{"compound": "Au5Pd6Y", "space_group": "Cmmm, no. 65", "method": "r2SCAN", "V/N [A^3/atom]": 16.8}